Calculations on PbPdTeO6 (P-31c) with r2SCAN yield a magnitude of the O quadrupole coupling constant of 8.36 MHz and a maximum oxygen nuclear quadrupole resonance (NQR) frequency of 2.42 MHz.
Calculations on Ca₂W₃O₈ (Cm) with r2SCAN+U shifted to the HSE06 gap yield a long-wavelength refractive index of 2.48, a high-frequency dielectric constant of 6.17, an index of refraction at 589 nm of 2.77, a Δn (long-wavelength limit) of 0.609, a birefringence at 589 nm of 0.907 and a photon energy hν at the 1 per micron onset of direct absorption of 2.31 eV.
Calculations on Sc₃Ru₃SiP₂ (P6̄2m) with r2SCAN yield an ε1 at 633 nm of 9.1 and an imaginary part of the dielectric function at 633 nm of 26.
Calculations on CrV₂O₇ (Pa3̄) with r2SCAN+U yield a Bader partial charge averaged over Cr sites of 2.19 e, a Bader partial charge averaged over V sites of 2.33 e and a Bader partial charge averaged over O sites of -0.98 e.